Computed values

| Crystal | Symmetry | Case | Theory | Calculated smallest direct gap [eV] |
|---|---|---|---|---|
| InLaCN2O2 | P3m1 | using the LaYCN2O2 cell parameters | PBE0 | 4.123 |